DFT results

formula; symmetry; system; theory; remark; result
single Ni interstitial in bond-switching amorphous SiO2 of ordinary density; -; charge state +1, averaged over cells; DFT (r2SCAN); "not checked against measurements; the glass is a bond-switching model"; Em for migration 10 Å away from the lowest-energy site 0.85 eV
zinc-blende Ge0.5Si0.5; -; substitutional Mn on the Si site, ordered host lattice, charge-neutral defect, N↑ − N↓ = 3; r2SCAN + T-matrix; "not checked against measurements; leaves out scattering by the defect's spin or reorientation; rough, as its electronic state depends on the k-points; the real, disordered material conducts heat much less well; sensitive to a small gap between the defect's levels"; lowest frequency of resonant phonon scattering, identified from phase shifts, sharp or broad 1.9 THz
Al1 C1 V2; P63/mmc, hexagonal; one added atom of magnesium, Al-site kick-out, with the displaced Al kept in the cell; DFT (r2SCAN); -; "Mg magnetic moment 0 Bohr magnetons; relaxation volume 19.5 Å^3; shortest Mg-V interatomic distance 2.73 angstrom; shortest Mg-Al interatomic distance 2.88 angstrom"
Hf1 O2; Pca21, orthorhombic; Si–Sc defect pair (Si(Hf)–Sc(Hf)), charge 0, spin 1/2, about C1 symmetry, nucleus: Si with 6 O at 1.77 to 1.87 Å, part of the defect, 1.77 Å from the atom with the most spin; r2SCAN on HSE06 geometries; "a lower, rearranged state exists; the electron may be partly the host's own; the isotropic part lacks core polarization"; "isotropic HFCC of ²⁹Si 31.4 MHz; ²⁹Si anisotropic HFCC A_aniso (A∥ = A_iso + 2A_aniso) -0.47 MHz"
aqueous [TaO(C6H5O3)(OH)3]⁻; -; "octahedral, singlet, ligand bound by 1 carbonyl O and 1 phenolic O; ligand, in any protonation state: maltolate"; B3LYP-D4/C-PCM with 12 explicit outer waters; -; "average tantalum–phenolic O bond length 2.106 angstrom; average Ta–O_carbonyl distance 2.304 angstrom; mean bond length ⟨Ta–O_oxo⟩ 1.803 angstrom; average tantalum–hydroxide bond distance 2.004 angstrom; hydrogen-bond number NHB (donor: solute, acceptor: outer waters) 2; number of hydrogen bonds donated to the solute by outer-shell water molecules 7"
Al1 Y1; Cmcm, orthorhombic; random vacancies on the Y sublattice, 12% of Y sites, equivalent to 6.2 per 100 total lattice sites; DFT (PBEsol); "even the perfect host changes shape in PBEsol, so it may not keep this structure; the lattice partly rebuilt itself on relaxing; a cell changed shape, which a film might not allow"; N(EF) 0.89 states/(eV atom)
interstitial O in the HfO2/Si(001) interface region; -; 0.6 Å into the Si from interface 2 (lower Si(001) face against HfO2), q=+2 bonding 2 Si, q=0 bonding 2 Si; hybrid DFT (HSE06); "one site in one model; a metastable level; this method missed its lab check"; "Et − Ev (+2/+1), Si 1.07 eV; energy from the +2/+1 defect level up to the conduction band minimum of silicon 0.05 eV; (+2/+1) charge transition level above the VBM of amorphous HfO2 3.93 eV; (+2/+1) charge transition level below the CBM of amorphous HfO2 1.62 eV"
Be segregant at the N-terminated Cu(111)/TiN(111) coincidence interface; -; one impurity atom per 0.66 nm², near-coincidence match of 4:3 surface cells, in-plane rotation 30°, misfit accommodated by straining TiN -2.4% and -2.4%; RPBE; "the same calculation in r2SCAN missed its lab check; an idealized interface, with no sites tried inside the TiN"; change in ideal work of separation per segregant atom, Rice-Wang thermodynamic model, segregant on the TiN fracture surface (negative if embrittling) -1.11 eV